| crystal | symmetry | functional | result |
|---|---|---|---|
| HfTeH2 | #160 | PBEsol | c44 46.08 GPa; Hill-averaged Poisson ratio 0.226; isotropic aggregate VP 4.414 km s⁻¹; transverse acoustic velocity vT in polycrystalline form 2.627 km s⁻¹; θD from elastic constants 365.1 K |
| potassium azide (KN3) | #166 | optB88-vdW | c44 -1.84 GPa |
| PdAu4 | #87 | EAM (force field) | c44 48.18 GPa; highest Gamma-point phonon wavenumber of the calculated cell 135.7 cm⁻¹; Hill-averaged Poisson ratio 0.413; isotropic aggregate VP 3.449 km s⁻¹; transverse acoustic velocity vT in polycrystalline form 1.328 km s⁻¹; θD from elastic constants 176.1 K |
| Mg3YSc3 | #176 | PET-OMAD-S (machine-learned potential) | c44 29.66 GPa; Hill-averaged Poisson ratio 0.252; isotropic aggregate VP 5.136 km s⁻¹; transverse acoustic velocity vT in polycrystalline form 2.958 km s⁻¹; θD from elastic constants 338.5 K |